Computed values

Q: What does r2SCAN give for Pd6ZnBi (P4/mmm)?
A: The formation energy is -0.3 eV per atom.

Task: estimate the r2SCAN result for ReC (Pm-3m).
Answer: formation energy 0.6 eV per atom

Task: estimate the r2SCAN+rVV10 result for NF3(21-31) (#186).
Answer: surface energy 0.1 J/m²

Task: estimate the HSE06 result for NbCuLi2Se2S2 (#35).
Answer: computed least direct gap 3.10 eV

Q: What does r2SCAN+rVV10 give for intermetallic Ba2CaBi2 (#122)?
A: The bulk modulus is 26 GPa.

Q: What does r2SCAN give for intermetallic Fe7Ga4Al20(210) (#200) (no spin) (remark: may be polar)?
A: The surface energy is 1.7 J/m².

Q: What does MPB, on r2SCAN with the gap of HSE06 give for Li2HfTaIrPtGa2 (R3m)?
A: The least pitch of two waveguides at 1550 nm is 818 nm.

Q: What does the Boltzmann equation for a metal (r2SCAN, scaled by Ziman's formula, with PBEsol's spin-orbit correction) give for CaIrAl4As2 (R-3m) (spin-orbit: if heavy)?
A: The phonon-limited resistivity at 77 K by Ziman's formula in r2SCAN, with any correction for spin-orbit coupling is 2.77 μΩ cm.

Task: estimate the r2SCAN's bands fitted to HSE06's (with spin-orbit coupling) result for hexagonal GeSb2Te4 (R-3m) (temperature: 600, bands: hse06, carriers: holes, doping: 19).
Answer: band gap of the bands used, in HSE06 with spin-orbit coupling 0.21 eV

Q: What does r2SCAN give for the (301) facet of iron cobalt boride FeCoB (#69)?
A: The work function is 4.8 eV.

Q: What does Boltzmann equation in r2SCAN+U give for NiAu3O6 (P3121) (temperature: 300, grain: 50) (remark: without scattering by spins)?
A: The mean lattice thermal conductivity at 300 K by the Boltzmann equation in r2SCAN+U is 15.35 W/(m K), the lattice thermal conductivity in its worst direction at 300 K by the Boltzmann equation in r2SCAN+U is 14.89 W/(m K), the ratio of the best direction's lattice thermal conductivity to the worst's at 300 K by the Boltzmann equation in r2SCAN+U is 1.05 and the mean lattice thermal conductivity in r2SCAN+U at 300 K in grains of 50 nm is 5.9 W/(m K).

Task: estimate the r2SCAN result for intermetallic AgZn3(10-10) (#194).
Answer: work function 4.2 eV

Q: What does r2SCAN give for intermetallic Fe8Al (#139)?
A: The volume is 12 Å³ per atom.

Q: What does isotropic Eliashberg theory in r2SCAN give for the titanium niobium carbide Ti2NbC3 (#164)?
A: The superconducting temperature by isotropic Eliashberg theory in r2SCAN is 2.8 K.

Task: estimate the r2SCAN+U result for Mn2PtO6 (Pnnm).
Answer: lead of parallel spins over the best other order -25 meV per magnetic atom

Task: estimate the r2SCAN+rVV10 result for the cesium yttrium cobalt sulfide CsYCoS3 (#63).
Answer: density 3.94 g/cm³, energy above competing phases -1 meV/atom and cohesive energy 4.83 eV/atom